Within PBE, a neutral W-on-Ti antisite (site 2 of 2) in WTi3C4 (R-3m) (32-atom cell, from the pure elements) is found to have a ΔEf of 1.2 eV.
Within MACE-MPA-0 (machine-learned potential), H3NaO5Se (Cc, no. 9) is found to have a GH of 11.23 GPa, a Hill-averaged Young's modulus of 29.02 GPa, a maximum zone-centre phonon frequency ω_max of the modelled cell of 3436 cm^-1, a Hill-averaged Poisson ratio of 0.292, a longitudinal sound speed in the polycrystalline material of 3.944 km/s and a transverse sound velocity vt of the polycrystalline aggregate of 2.138 km/s.
Within PBE, Fe3NiO4 (Pm-3m, no. 221) is found to have a theoretical band gap of 0.0 eV.
A Ti_Sb center (site 2 of 3) in a sheet of Sb3ScSe2Te4 (1 out of 6) was studied in PBE, where its net μ_spin per cell equals 1 Bohr magnetons and its maximum site-projected spin moment equals 0.721 Bohr magnetons.
In2PSb(11-20) (R3m, no. 160) (8.9 Å thin film) was studied in PBEsol (remark: doubtful: it includes the strain energy of another functional's geometry), where its surface energy σ equals 0.5 J m-2.
Within PBEsol, C54 Si2Ti(010) (Fddd, no. 70) (8.3 Å thin film) is found to have a vacuum work function of 4.6 eV. When Si2Ti (Fddd) is measured, the work function is 3.95 eV.
Within SCAN, a (001) film of SnO2 (about 8 Å thick) is found to have a theoretical band gap of 1.1 eV.
A v_Mg^{0} center in Ge2MgO6Zn (R3, no. 146) (40-atom host supercell) was studied in SCAN, where its net μ_spin per cell equals 2 Bohr magnetons and its maximum site-projected spin moment equals 0.172 Bohr magnetons.
Within PET-OMat-S (machine-learned potential), Ga3In3P5Sb (Pm, no. 6) is found to have a bulk elastic modulus of 59 GPa.
AlAs4In4Sb (I-4, no. 82) was studied in PBE+D3(BJ), where its volume per atom equals 28 Å^3/atom.
Within r2SCAN, a neutral Ge vacancy in PbGe (F-43m) (32-atom cell, Ge-rich) (remark: doubtful: it includes the strain energy of another functional's geometry) is found to have a ΔEf of 1.0 eV.
WZ AlAs was studied in PBEsol (remark: doubtful), where its lattice parameter a equals 4.011 Å, its lattice constant c equals 6.592 Å and its average nearest-neighbour interatomic distance equals 2.459 Å.